DFT results

Within r2SCAN, W segregated at the Σ9 (221)[1-10] symmetric tilt grain boundary in fcc Ir (solute on the Ir site 0.6 Å away from the interface plane, boundary area of 0.89 nm² per solute atom) (remark: this method missed its lab check) is found to have a segregation energy from a substitutional site in bulk Ir (negative if bound) of 0.37 eV.